DFT results

We ran PBEsol on HSE06 geometries on a vacancy of N in beta-Si3N4 (P63/m) (charge +2, spin 1/2, on the N site with 3 Si at a mean 1.73 Å, about Cs symmetry, nucleus: N with 3 Si at 1.68 to 1.76 Å, 1.68 Å from the atom with the most spin, mean of 4 alike) (remark: this charge is never the stable one) and found that its isotropic ¹⁴N hyperfine coupling a is 3.61 MHz, its axial ¹⁴N hyperfine coupling b (A∥ = a + 2b) is 1.17 MHz, its quadrupole coupling eQVzz/h of ¹⁴N is -2.03 MHz and its net spin on the atom (in its Voronoi cell) is 0.023 electrons.
We ran r²SCAN on HSE06 geometries on C on N's site next to interstitial H in wurtzite AlN (P63mc) (charge +1, spin 1/2, about Cs symmetry, nucleus: N with 4 Al at 1.87 to 1.90 Å, 3.03 Å from the atom with the most spin, mean of 2 alike) (remark: in a test radical the isotropic part was over 25% off the all-electron value) and found that its isotropic ¹⁴N hyperfine coupling a is 4.93 MHz and its axial ¹⁴N hyperfine coupling b (A∥ = a + 2b) is 3.14 MHz.
When Al on Si's site next to a vacancy of N in Si2N2O (Cmc21) (charge -1, spin 1/2, about C1 symmetry, nucleus: N with 3 Si at 1.70 to 1.74 Å, 1.74 Å from the atom with the most spin) is calculated with PBEsol on HSE06 geometries, the isotropic ¹⁴N hyperfine coupling a is 25.5 MHz, the axial ¹⁴N hyperfine coupling b (A∥ = a + 2b) is 2.11 MHz, the quadrupole coupling eQVzz/h of ¹⁴N is -2.02 MHz and the net spin on the atom (in its Voronoi cell) is 0.049 electrons.
We ran r²SCAN on HSE06 geometries on the (Va_N + Fe_Ga) complex in GaN (gallium(III) nitride) (charge +2, spin 2, about Cs symmetry, nucleus: N with 3 Ga at 1.92 to 1.96 Å and 1 Fe at 1.93 Å, 1.93 Å from the atom with the most spin) (remark: in a test radical the isotropic part was over 25% off the all-electron value) and found that its isotropic ¹⁴N hyperfine coupling a is 5.09 MHz and its axial ¹⁴N hyperfine coupling b (A∥ = a + 2b) is 0.83 MHz.
When the point defect Va_B in c-boron nitride (charge -1, spin 1, about Cs symmetry, nucleus: N with 3 B at 1.49 to 1.51 Å, 2.76 Å from the atom with the most spin) is calculated with PBEsol on HSE06 geometries (remark: not a gapped ground state in this method), the isotropic ¹⁴N hyperfine coupling a is 14.0 MHz, the axial ¹⁴N hyperfine coupling b (A∥ = a + 2b) is 8.60 MHz, the quadrupole coupling eQVzz/h of ¹⁴N is -0.56 MHz and the net spin on the atom (in its Voronoi cell) is 0.336 electrons.
When N on O's site next to N on O's site in α-Al2O3 (R-3c) (charge +1, spin 1/2, about C1 symmetry, nucleus: N with 1 N at 1.42 Å and 3 Al at 1.93 to 2.05 Å, part of the defect and with the most spin) is calculated with r²SCAN on HSE06 geometries (remark: in a test radical the isotropic part was over 25% off the all-electron value), the isotropic ¹⁴N hyperfine coupling a is 35.7 MHz and the axial ¹⁴N hyperfine coupling b (A∥ = a + 2b) is 29.3 MHz.
We ran PBEsol on HSE06 geometries on the (H_i + N_O) complex in rutile germania (P42/mnm, no. 136) (charge +1, spin 1/2, about Cs symmetry, nucleus: N with 3 Ge at 1.90 to 1.95 Å, part of the defect and with the most spin) and found that its isotropic ¹⁴N hyperfine coupling a is 24.0 MHz, its axial ¹⁴N hyperfine coupling b (A∥ = a + 2b) is 36.7 MHz, its quadrupole coupling eQVzz/h of ¹⁴N is 2.59 MHz and its net spin on the atom (in its Voronoi cell) is 0.774 electrons.
When the (Va_Zn + N_O) complex in monoclinic InGaZnO4 (IGZO) (P2/m, no. 10) (Ga and Zn ordered in rows, charge -2, spin 1/2, on the O site with 2 Ga and 2 Zn at a mean 2.03 Å, about Cs symmetry, nucleus: N with 2 Ga at 1.90 Å and 1 Zn at 1.95 Å, part of the defect and with the most spin) is calculated with HSE06, the isotropic ¹⁴N hyperfine coupling a is 35.0 MHz, the axial ¹⁴N hyperfine coupling b (A∥ = a + 2b) is 41.6 MHz, the quadrupole coupling eQVzz/h of ¹⁴N is 4.22 MHz, the field-gradient asymmetry η is 0.27, the net spin on the atom (in its Voronoi cell) is 0.908 electrons and the net s spin on the atom (in its PAW sphere) is 0.024 electrons.